Computed values

ordered Sr0.5Ca0.5O [#123] / r2SCAN / bulk modulus K: 103 GPa